DFT results

| Crystal | System | Theory | Remark | Result |
|---|---|---|---|---|
| the aqueous reaction H3PO4 + Hf(NH2)3(NHHf(NH2)3) → Hf(NH2)4 + P(O)(OH)2(OHf(NH2)3) | undissociated molecules at 1 mol/L in pure water, no explicit solvent | r2SCAN-D4/SMD//B3LYP-D4 | checked against only a few measurements | G(products) − G(reactants) at 25 °C -144.6 kJ/mol |
| T-phase (P42/nmc) ZrO2 (100) film with 8 layers of metal ions and vacuum on both sides | H2O adsorbed on both surfaces at 3 per 37 Å² each, indexed to lattice parameters 3.6, 3.6 and 5.2 Å | r2SCAN+rVV10 | not checked against measurements | mean cation q_Bader (cation layer 1 from the surface, two-face average) 2.67 e; mean cation q_Bader (cation layer 2 from the surface, two-face average) 2.69 e; mean cation q_Bader (cation layer 3 from the surface, two-face average) 2.68 e; mean cation q_Bader (cation layer 4 from the surface, two-face average) 2.69 e |
| substitutional Ta at the Mo site 2.4 Å below the Si-terminated (10-11) surface of hexagonal MoSi2 | - | r2SCAN+rVV10 on rescaled rev-vdW-DF2 geometries | the same calculation in rev-vdW-DF2 missed its lab check on pure metals | energy to replace one molybdenum atom with tantalum using the elemental solids as reservoirs 0.30 eV; segregation energy relative to the equivalent site 4.6 Å below the surface (negative if this site is favored) 0.21 eV |
| H(ads) on Ru(0001) with 1.3 C5H4Et(ads) per nm² already present | surface cell area 1.59 nm² | optB88-vdW//rev-vdW-DF2 | the same calculation in rev-vdW-DF2 missed its lab check on clean surfaces; the clean surface's cell may differ in width | E_ads − E_ads(clean surface), positive if weaker 0.05 eV |